DFT results

Task: estimate the PBEsol result for ordered ZrGe0.5Si0.5O4 (I-4).
Answer: calculated Eg 3.90 eV

Q: What does PBEsol+D3(BJ) give for ordered Ge1.5Si1.5N4 (Pm) (ε_biax = +1.5% in the (001) plane)?
A: The calculated Eg is 3.11 eV.

Q: What does optB88-vdW give for Zr3Ti4N7 (C2/m) (under uniaxial strain of +1.6% in the [001] direction)?
A: The calculated Eg is 0.00 eV.

Q: What does GW (G₀W₀@PBEsol) give for beta-trilithium antimonide (ε_biax = -2.4% in the (111) plane)?
A: The calculated Eg is 1.29 eV.
Experiment gives unstrained Li3Sb (β, Fm-3m) a band gap of 1.25 eV.

Q: What does HSE06@PBE give for cubic calcium hafnium oxide?
A: The calculated Eg is 5.37 eV.

Q: What does PBEsol give for Ru2GaP (P21) (remark: doubtful: so small a gap may close between the k-points)?
A: The calculated Eg is 0.02 eV.

Q: What does WC give for ordered K1.5Li0.5O (Pn-3m)?
A: The calculated Eg is 1.60 eV.

Q: What does PBEsol+SOC give for Au2CuInSn4 (Pmn21) (at a pressure of 0.5 GPa)?
A: The calculated Eg is 0.00 eV.